First-principles data

Compound  System  Method  Remark  Result
strontium- and tin-codoped wurtzite GaN, with 25% and 25% of cation sites occupied, respectively  0 GPa, one Ga24Sr12Sn12N48 quasirandom supercell, spatially uniform +P to −P switching through P6_3/mmc  GGA-PBEsol  not checked against measurements; a structure has almost no gap, so the k-mesh may be too coarse; an electronic state is unsure  barrier height for polarization switching 255.0 meV per formula unit; ΔE between final and initial polarization states, E_final − E_initial, with dopants kept on their original sites -4.4 meV per formula unit
polar orthorhombic (Pca21) ZrO2 with Mg on 3.12% of the cation sites and compensating vacancies on 1.56% of the O sites  biaxially strained (-1%) (111) film, single Zr31MgO63 SQS, coherent polarization reversal, O-crossing path through Pbcm (cation planes traversed)  LDA  not checked against measurements  barrier height for polarization switching 123.0 meV per formula unit; ΔE between final and initial polarization states, E_final − E_initial, with dopants kept on their original sites 0.0 meV per formula unit; ½ΔP on switching, c-axis component 64.7 μC/cm2
polar orthorhombic (Pca21) ZrO2 with Sr on 3.12% of the cation sites and compensating vacancies on 1.56% of the O sites  stress-free cell, one SQS of composition Zr31SrO63, uniform +P to -P reversal, polar ↔ spacer layers  HSE06 on r2SCAN+rVV10 geometries  not checked against measurements  barrier height for polarization switching 41.7 meV per formula unit
polar orthorhombic Hf0.5Zr0.5O2 (space group Pca2_1) with 6.25% of the cations replaced by V and 3.12% of the anions replaced by N  stress-free, one Hf15Zr15V2O62N2 SQS, homogeneous ferroelectric reversal, oxygen shifting across the cation planes via the Pbcm phase  GGA-PBEsol  not checked against measurements  barrier height for polarization switching 135.6 meV per formula unit; ΔE between final and initial polarization states, E_final − E_initial, with dopants kept on their original sites 0.8 meV per formula unit; ½ΔP on switching, c-axis component 71.3 μC/cm2
polar orthorhombic (Pca21) ZrO2 with Sr on 3.12% of the cation sites and compensating vacancies on 1.56% of the O sites  (001) epitaxial film, biaxial strain of 0%, alloy modelled by one Zr31SrO63 SQS, spatially uniform switching where the spacer layers turn polar and the polar layers turn into spacers  r2SCAN+rVV10  not checked against measurements  barrier height for polarization switching 46.5 meV per formula unit; ΔE between final and initial polarization states, E_final − E_initial, with dopants kept on their original sites 21.4 meV per formula unit; ½ΔP on switching, c-axis component 48.9 μC/cm2
calcium- and tantalum-codoped wurtzite GaN, with 25% and 12.5% of cation sites occupied, respectively  stress-free, single Ga30Ca12Ta6N48 special quasirandom structure, lowest-barrier path found without constraints for polarization reversal in 48 formula units  LDA  not checked against measurements  barrier height for polarization switching 54.9 meV per formula unit
magnesium- and silicon-codoped wurtzite GaN, with 16.7% and 16.7% of cation sites occupied, respectively  stress-free, single Ga32Mg8Si8N48 special quasirandom structure, lowest-barrier path found without constraints for polarization reversal in 48 formula units  GGA-PBEsol  not checked against measurements  barrier height for polarization switching 98.1 meV per formula unit
polar orthorhombic (Pca21) HfO2 with Al on 6.25% of the cation sites and compensating vacancies on 1.56% of the O sites  biaxially strained (+2%) (001) film, single Hf30Al2O63 SQS, coherent polarization reversal, O-crossing path through Pbcm (cation planes traversed)  LDA  not checked against measurements  barrier height for polarization switching 161.5 meV per formula unit; ΔE between final and initial polarization states, E_final − E_initial, with dopants kept on their original sites 11.8 meV per formula unit; ½ΔP on switching, c-axis component 72.9 μC/cm2
polar orthorhombic (Pca21) ZrO2 with Zn on 3.12% of the cation sites and compensating vacancies on 1.56% of the O sites  stress-free, one Zr31ZnO63 SQS, homogeneous ferroelectric reversal, oxygen shifting across the cation planes via the Pbcm phase  GGA-PBEsol  not checked against measurements  barrier height for polarization switching 126.9 meV per formula unit; ΔE between final and initial polarization states, E_final − E_initial, with dopants kept on their original sites 0.0 meV per formula unit; ½ΔP on switching, c-axis component 65.8 μC/cm2
wurtzite AlN with Lu on 8.33% of the cation sites  (0001) film at -2% biaxial strain, one quasi-random Al44Lu4N48 cell, uniform polarization reversal through the layered hexagonal structure  r²SCAN  not checked against measurements  barrier height for polarization switching 569.1 meV per formula unit; ΔE between final and initial polarization states, E_final − E_initial, with dopants kept on their original sites 0.3 meV per formula unit; ½ΔP on switching, c-axis component 138.0 μC/cm2
HfO2 (polar orthorhombic, Pca2_1) co-doped with Gd on 6.25% and Sc on 6.25% of cation sites, with charge-compensating vacancies on 3.12% of the O sublattice  stress-free cell, one SQS of composition Hf28Gd2Sc2O62, uniform +P to -P reversal, polar ↔ spacer layers  GGA-PBEsol  not checked against measurements  barrier height for polarization switching 43.1 meV per formula unit; ΔE between final and initial polarization states, E_final − E_initial, with dopants kept on their original sites 17.2 meV per formula unit; ½ΔP on switching, c-axis component 45.1 μC/cm2
polar orthorhombic (Pca21) Hf0.5Zr0.5O2 with Gd on 6.25% of the cation sites and compensating vacancies on 1.56% of the O sites  (001) film at -3% biaxial strain, one quasi-random Hf15Zr15Gd2O63 cell, uniform polarization reversal through the tetragonal structure  LDA  not checked against measurements  barrier height for polarization switching 37.9 meV per formula unit; ΔE between final and initial polarization states, E_final − E_initial, with dopants kept on their original sites 23.3 meV per formula unit; ½ΔP on switching, c-axis component 57.4 μC/cm2
Gd-substituted wurtzite AlN (8.33% cation-site substitution)  (0001) film, εxx = εyy = +3%, single SQS cell (Al44Gd4N48), lowest unconstrained switching pathway found, 48 f.u. switched  HSE06 on r2SCAN+rVV10 geometries  not checked against measurements  barrier height for polarization switching 59.4 meV per formula unit
w-GaN with mutually compensating cation and nitrogen vacancies (2.08% and 2.08% of the respective sublattices)  no applied stress, Ga47N47 supercell, polarity inversion in 48 f.u. via the lowest-energy unconstrained route found  LDA  not checked against measurements  barrier height for polarization switching 104.4 meV per formula unit
wurtzite GaN with Sc on 50% of the cation sites, with the dopants confined to every second basal plane  stress-free, Ga24Sc24N48 cell, lowest unconstrained path found for polarization reversal in 48 formula units  r²SCAN  not checked against measurements  barrier height for polarization switching 66.0 meV per formula unit
polar orthorhombic (Pca21) ZrO2 with Ca on 3.12% of the cation sites and compensating vacancies on 1.56% of the O sites  (111) epitaxial film, biaxial strain of -2%, alloy modelled by one Zr31CaO63 SQS, spatially uniform switching where the spacer layers turn polar and the polar layers turn into spacers  r²SCAN  not checked against measurements  barrier height for polarization switching 35.1 meV per formula unit; ΔE between final and initial polarization states, E_final − E_initial, with dopants kept on their original sites 26.4 meV per formula unit; ½ΔP on switching, c-axis component 49.3 μC/cm2
polar orthorhombic (Pca21) Hf0.5Zr0.5O2 with Mn on 3.12% of the cation sites and compensating vacancies on 1.56% of the O sites  zero pressure, single Zr16Hf15MnO63 SQS realization, uniform (no nucleation or domain walls) switching through the tetragonal phase  HSE06 on r2SCAN+rVV10 geometries  not checked against measurements  barrier height for polarization switching 47.0 meV per formula unit
magnesium- and silicon-codoped wurtzite GaN, with 12.5% and 12.5% of cation sites occupied, respectively  stress-free, single Ga36Mg6Si6N48 special quasirandom structure, lowest-barrier path found without constraints for polarization reversal in 48 formula units  r2SCAN+rVV10  not checked against measurements  barrier height for polarization switching 97.7 meV per formula unit
Hf0.5Zr0.5O2 (polar orthorhombic, Pca2_1) co-doped with Al on 3.12% and Ga on 3.12% of cation sites, with charge-compensating vacancies on 1.56% of the O sublattice  stress-free cell, one SQS of composition Hf15Zr15AlGaO63, uniform +P to -P reversal, polar ↔ spacer layers  LDA  not checked against measurements  barrier height for polarization switching 44.9 meV per formula unit; ΔE between final and initial polarization states, E_final − E_initial, with dopants kept on their original sites 26.6 meV per formula unit; ½ΔP on switching, c-axis component 48.2 μC/cm2
HfO2:(Al,Ta) in the polar Pca2₁ phase, on 6.25% and 6.25% of cation sites respectively  stress-free, one Hf28Al2Ta2O64 SQS, homogeneous ferroelectric reversal, oxygen shifting across the cation planes via the Pbcm phase  LDA  not checked against measurements  barrier height for polarization switching 153.8 meV per formula unit; ΔE between final and initial polarization states, E_final − E_initial, with dopants kept on their original sites 2.1 meV per formula unit; ½ΔP on switching, c-axis component 72.1 μC/cm2
Ce-doped polar orthorhombic HfO2 (Pca2₁) with Ce on 6.25% of cation sites  stress-free cell, one SQS of composition Hf30Ce2O64, uniform +P to -P reversal, polar ↔ spacer layers  r2SCAN+rVV10  not checked against measurements; another path to the same state is lower  barrier height for polarization switching 84.2 meV per formula unit
Ti-doped polar orthorhombic ZrO2 (Pca2₁) with Ti on 6.25% of cation sites  (111) epitaxial film, biaxial strain of -2%, alloy modelled by one Zr30Ti2O64 SQS, spatially uniform switching where the spacer layers turn polar and the polar layers turn into spacers  GGA-PBEsol  not checked against measurements  barrier height for polarization switching 31.9 meV per formula unit; ΔE between final and initial polarization states, E_final − E_initial, with dopants kept on their original sites 0.0 meV per formula unit; ½ΔP on switching, c-axis component 59.7 μC/cm2
polar orthorhombic (Pca21) ZrO2 with Al on 6.25% of the cation sites and compensating vacancies on 1.56% of the O sites  (001) film at 0% biaxial strain, one quasi-random Zr30Al2O63 cell, uniform polarization reversal with the polar and spacer layers swapping roles  r2SCAN+rVV10  not checked against measurements  barrier height for polarization switching 23.2 meV per formula unit; ΔE between final and initial polarization states, E_final − E_initial, with dopants kept on their original sites 20.5 meV per formula unit; ½ΔP on switching, c-axis component 39.0 μC/cm2
polar orthorhombic (Pca21) Hf0.5Zr0.5O2 with Sc on 6.25% of the cation sites and compensating vacancies on 1.56% of the O sites  biaxially strained (+1%) (001) film, single Hf15Zr15Sc2O63 SQS, coherent polarization reversal, O-crossing path through Pbcm (cation planes traversed)  LDA  not checked against measurements  barrier height for polarization switching 147.5 meV per formula unit; ΔE between final and initial polarization states, E_final − E_initial, with dopants kept on their original sites 2.2 meV per formula unit; ½ΔP on switching, c-axis component 66.8 μC/cm2